DFT results

BaSrBiAsO6 (space group R3); DFT (r2SCAN); formation energy from the elements: -2.11 eV/atom
Ni3Sn-type MoRh3; DFT-PBEsol; formation energy from the elements: -0.28 eV/atom
Bi2N (space group I41/amd); PET-OMat-S (machine-learned potential); formation energy from the elements: 0.63 eV/atom
ordered BeSe0.25S0.75 (space group I4mm); r²SCAN+D3(BJ); formation energy from the elements: -1.00 eV/atom
In2S2Te (space group Cc); PET-OMat-S (machine-learned potential); formation energy from the elements: -0.46 eV/atom
Ti3WCN (space group Imm2); MACE-MPA-0 (machine-learned potential); formation energy from the elements: -0.77 eV/atom
CsNaS (space group P63/mmc); DFT-PBEsol; formation energy from the elements: -1.03 eV/atom
La2InSbTe6 (space group Cm); rVV10; formation energy from the elements: -0.78 eV/atom
Ta2SiC (space group Immm); DFT (LDA) (remark: doubtful: it includes the strain energy of another functional's geometry); formation energy from the elements: -0.19 eV/atom
ordered Cd0.25Zn0.75Te0.75S0.25 (space group Amm2); PET-MAD-S 1.6 (machine-learned potential); formation energy from the elements: -0.66 eV/atom
Cu2CdGeSe2Te2 (space group Fmm2); optB86b-vdW (remark: doubtful: it includes the strain energy of another functional's geometry); formation energy from the elements: -0.20 eV/atom
TiSn2O6 (space group P-31m); DFT-PBEsol; formation energy from the elements: -2.06 eV/atom
SrLaAgSSe2 (space group Cmcm); PBEsol+D3(BJ) (remark: doubtful: it includes the strain energy of another functional's geometry); formation energy from the elements: -1.62 eV/atom
Sb2O2Se (space group I4/mmm); MACE-MPA-0 (machine-learned potential); formation energy from the elements: -0.97 eV/atom
RuGa3 (space group P42/mnm); DFT (LDA) (remark: doubtful: it includes the strain energy of another functional's geometry); formation energy from the elements: -0.38 eV/atom
BaCl4 (space group P-1); DFT-PBEsol; formation energy from the elements: -1.61 eV/atom